Calculated properties

We ran r2SCAN+rVV10 on ZnS (110) [F-43m] on top of Mg2Sn (110) [Fm-3m] and found that its work of separation is 0.582 J/m², its shortest distance across is 2.42 Å and its interface dipole is 1.17 eV. We ran r2SCAN+rVV10 on LaSn3 (100) [Pm-3m] on top of NaF (100) [Fm-3m], coincidence cell 2 and found that its shortest distance across is 2.68 Å and its interface dipole is 1.74 eV.